Crystal, Space group, Theory, Elastic modulus c11 [GPa], Elastic modulus c12 [GPa], Elastic modulus c13 [GPa], Elastic modulus c33 [GPa], Elastic modulus c44 [GPa], Elastic modulus c66 [GPa]
chalcopyrite In₀.₅Ga₀.₅P, I4̄2d, r2SCAN, 119, 57.3, 57.6, 115, 57.6, 57.5